compound, symmetry, method, lowest optical phonon frequency at Γ (imaginary shown as negative) [cm⁻¹]
SrRuPF, P4/nmm, PET-MAD-S 1.6 (machine-learned potential), 72.65
MgMnPd₆, I4mm, PET-OMat-S (machine-learned potential), 91.33
IrCo4, I4/mmm, PET-OMat-S (machine-learned potential), 104.4
Hf₄O, Fdd2, GGA-PBEsol, 74.73
TiIr₃, P6₃/mmc, PET-MAD-S 1.6 (machine-learned potential), 95.62
Cu₂MoBr₆, R-3, rVV10, 43.19
Co2PtPd, P4/mmm, GGA-PBEsol, 65.57
Sc₂ZrZn, P4/mmm, SevenNet-l3i5 (machine-learned potential), 89.56
Co₈Pt₃, C2/m, PET-OMat-S (machine-learned potential), 75.70
Ti4CuZn, P4/mmm, MACE-MPA-0 (machine-learned potential), 101.2
Zr₃VIn₂C₂, P3m1, MACE-MPA-0 (machine-learned potential), 57.69
Pd₇In₃, C2/m, GGA-PBEsol, 67.84